First-principles data

Q: What does HISS give for tantalum chromium aluminum carbide (Ta3CrAl2C2) (space group P3m1, #156) (biaxial ε∥ = +1%, (0001) plane)?
A: The calculated electronic band gap is 0.00 eV.

Q: What does HSE06 give for Mg5Ag6Al intermetallic (space group Immm, #71) (at the lattice parameters of Mg5Ag6In)?
A: The calculated electronic band gap is 0.00 eV.

Task: estimate the PBEsol result for In2PbS5 (space group P1) (on the lattice of In2SnS5).
Answer: calculated electronic band gap 0.71 eV

Task: estimate the rVV10 result for Sc5Pb4 (space group C2/m).
Answer: calculated electronic band gap 0.00 eV

Task: estimate the mBEEF result for SrMg2Sb2O8 (space group R-3, #148).
Answer: calculated electronic band gap 2.68 eV

Q: What does rVV10 give for Co3Al4 intermetallic (space group I4/mmm, #139) (biaxial ε∥ = +1.5%, (001) plane)?
A: The calculated electronic band gap is 0.00 eV.

Q: What does DSH give for CsMgF3 (space group Pm-3m) (started as I4/mcm)?
A: The calculated electronic band gap is 12.15 eV.

Task: estimate the DD-r2SCANH result for C8H6Se2 (space group P2_1/c, #14).
Answer: calculated electronic band gap 4.40 eV

Task: estimate the WC result for ScV2 intermetallic (space group P6/mmm, #191).
Answer: calculated electronic band gap 0.00 eV

Q: What does HSE06 give for CdSnO3 (cadmium metastannate) (space group R-3c, #167) (biaxial ε∥ = +2%, (0001) plane)?
A: The calculated electronic band gap is 2.20 eV.
Experimentally, unstrained CdSnO3 (perovskite) has a band gap of 3.0 eV.

Q: What does TPSSh give for Bi3SbSeTe5 (space group R3m, #160) (at 2 GPa)?
A: The calculated electronic band gap is 0.58 eV.

Task: estimate the HSE06 result for KGaGeO4 (space group I-4, #82) (ε_[110] = -1%, uniaxial).
Answer: calculated electronic band gap 3.89 eV

Task: estimate the HSE06 result for Co3CuAl3 intermetallic (space group R3m, #160) (ε_[0001] = -1.5%, uniaxial).
Answer: calculated electronic band gap 0.00 eV

Q: What does r²SCAN give for Mn2CoPt (space group P4/mmm)?
A: The calculated electronic band gap is 0.00 eV.

Q: What does mBEEF give for barium lanthanum tantalum oxide (Ba2LaTaO6) (space group P2_1/c, #14) (biaxial ε∥ = +2.4%, (010) plane)?
A: The calculated electronic band gap is 4.07 eV.

Q: What does r²SCAN give for Ta4C3P (space group R-3m, #166) (at the lattice parameters of Zr4C3P)?
A: The calculated electronic band gap is 0.00 eV.

Q: What does HSE06 give for Ni2Cu4Al intermetallic (space group R3m, #160) (ε_biax = -2.4% in the (0001) plane, all other strains zero)?
A: The calculated electronic band gap is 0.00 eV.

Q: What does HSEsol give for hcp elemental iron (space group P6_3/mmc, #194) (under uniaxial strain of +3% in the [1-100] direction, other dimensions fixed)?
A: The calculated electronic band gap is 0.00 eV.
In the lab, unstrained Fe (phase not stated) shows a band gap of 0 eV (a metal, no gap).

Q: What does HSE06 give for In4BPAs4 (space group Imm2)?
A: The calculated electronic band gap is 0.44 eV.

Q: What does BEEF-vdW give for copper tin antimonide (CuSnSb2) (space group I-42d, #122)?
A: The calculated electronic band gap is 0.00 eV.

Q: What does r²SCAN give for Heusler MnFe2Si (ε_biax = +2% in the (001) plane, all other strains zero)?
A: The calculated electronic band gap is 0.00 eV.

Q: What does DD-PBE0 give for hafnium aluminum fluoride (HfAl2F8) (space group C2/m, #12)?
A: The calculated electronic band gap is 5.77 eV.

Q: What does MS-PBEl give for mercury tin zinc telluride (HgSnZn2Te4) (space group C2/m, #12)?
A: The calculated electronic band gap is 0.00 eV.

Q: What does r2SCAN+D4 give for C4H12Br4CuN2 (space group C2/c, #15) (at 6 GPa)?
A: The calculated electronic band gap is 0.74 eV.

Q: What does HSEsol+SOC give for francium zinc cadmium arsenide (Fr2ZnCdAs2) (space group P-6m2, #187) (biaxial ε∥ = +1%, (0001) plane) (remark: doubtful: so small a gap may close between the k-points)?
A: The calculated electronic band gap is 0.04 eV.

Q: What does MS1 give for CuCdGe2As4 (space group I-4) (+2.4% biaxial strain in the (001) plane, other dimensions held)?
A: The calculated electronic band gap is 0.00 eV.

Q: What does revTPSS give for IrPb2 intermetallic (space group C2/m, #12)?
A: The calculated electronic band gap is 0.00 eV.

Q: What does BLYP give for AgAl2S4 (space group P-42m) (+1.5% biaxial strain in the (001) plane, other dimensions held)?
A: The calculated electronic band gap is 0.00 eV.

Q: What does BEEF-vdW give for TiGeO4 (space group I-4) (+1.5% biaxial strain in the (001) plane)?
A: The calculated electronic band gap is 4.41 eV.

Q: What does HSE06+D3 give for Te2I (ditellurium iodide) (space group C2/m, #12) (applied [001]–[010] shear of +2.25%)?
A: The calculated electronic band gap is 0.97 eV.
In experiments on unstrained Te2I (phase not stated), the band gap is 0.69 eV (single crystal, thermal gap from conductivity, electrical conductivity vs temperature).

Q: What does HSE06 give for GaAl4N2P3 (space group I-4m2, #119) (ε_[001] = +1%, uniaxial)?
A: The calculated electronic band gap is 0.54 eV.

Task: estimate the LDA result for CsPbCl3 (space group Pm-3m) (on the lattice of CsPbBr3).
Answer: calculated electronic band gap 1.89 eV